{"formula": "Cl in place of one Rh atom 5.2 Å below the Rh(110) surface", "xc": "rev-vdW-DF2", "remark": "this method missed its lab check on pure metals", "E_f(Cl_Rh) vs. HCl(g) − 0.5 H2(g) and solid Rh [eV]": 3.30}
{"formula": "gaseous GaMe2(NMe3)", "case": "name: dimethyl(trimethylamine)gallium", "xc": "ωB97M-V//ωB97X-D3(BJ)", "energy change on structural relaxation of the cation after vertical ionization [eV]": -1.15}
{"formula": "MoP", "sg": "P-6m2, no. 187", "case": "free-standing 0.44 nm diameter [10-10] nanowire, 6 atoms per repeat, as Mo3P3", "xc": "RPBE on rescaled r²SCAN geometries", "remark": "partly reconstructed from the ideal cut", "density of states at the Fermi level [states/(eV atom)]": 0.450}
{"formula": "O interstitial in amorphous In-Ga-O (In:Ga = 1:2)", "case": "at a site where it rests at charge 0 as a peroxide ion, with O bonded to Ga at 1.82 Å, and O bonded to Ga at 1.81 Å, Ga at 2.22 Å", "xc": "HSE06 (relaxed in HSE06)", "remark": "a learned potential made the glass; not checked against measurements, and a related check on crystals missed; the RPA puts such levels lower in energy; one site in one model; includes a lasting rearrangement of the glass", "(2−/0) level's depth below the conduction band minimum [eV]": 1.51}
{"formula": "amorphous SiO2 with 4.1 OH per nm²", "case": "reaction C2H3O2* + H2O → AcOH + OH* at a full inhibitor layer of acetic acid (bound by AcOH + OH* → C2H3O2* + H2O; 3.4 per nm²), 1.45 nm² cell, gas at 10 Pa", "xc": "transition-state theory on HSE06-D3(BJ)//r²SCAN+rVV10", "remark": "r2SCAN+rVV10 missed its lab check on layers' densities and losses; one patch of a glass that a learned potential made; the loss may only thin the layer; the saddle covers only part of the step; the slab has a lower form", "log10(r_net / s⁻¹) per site at 150 °C, competing reactions neglected": -0.3, "log10(r_net / s⁻¹) per site at 250 °C, competing reactions neglected": -0.3, "log10(r_net / s⁻¹) per site at 350 °C, competing reactions neglected": -0.2, "log10(r_net / s⁻¹) per site at 450 °C, competing reactions neglected": -0.1}
{"formula": "InGaZnO4", "sg": "P2/m, no. 10", "case": "nitrogen-on-oxygen substitution, Ga and Zn ordered in rows, charge -1, Cs symmetry, local vibrational mode: the highest of 2", "xc": "HSE06 at r²SCAN's lattice", "remark": "its lab check passed, but had no case like this", "wave number within the harmonic approximation [cm^-1]": 765}
{"formula": "Pd2Si", "sg": "P-62m, no. 189", "xc": "RPBE", "cell length a [Å]": 6.5682, "unit-cell parameter c [Å]": 3.5479, "observed": "a = 6.49, c = 3.43 Å (C22)"}
{"formula": "isolated He⁰–Li⁰ atom pair", "case": "lowest electronic state found, classical scattering by the repulsive part of the potential, by centre-of-mass energy", "xc": "scalar-relativistic LDA", "remark": "not checked against measurements", "cross section for momentum transfer at an energy of 100 eV [Å²]": 0.456, "cross section for momentum transfer at an energy of 300 eV [Å²]": 0.137, "cross section for momentum transfer at an energy of 1000 eV [Å²]": 0.0290}